Calculated properties

rhombohedral Pb₇Se₃Te₄ in R-3m, #166, R-3m order with 43% unlike pairs by MACE-MPA-0 (machine-learned potential) -> incompressibility 41 GPa
tetragonal CaLiGa₃ in I-4m2, #119, on the lattice of CaZnGa3 by HSE06 -> incompressibility 52 GPa
trigonal Ca₂PdAu₃Cd₂ in P3m1, #156 by r2SCAN -> incompressibility 76 GPa
cubic PuSn₃ in Pm-3m, #221 by LDA (remark: not the ground state) -> incompressibility 77 GPa